DFT results

At the r2SCAN+rVV10 level, Ti2MoAs5 (space group Cm) shows a crystal density of 6.71 g/cc and a density of states at the Fermi level of 0.10 per eV per atom.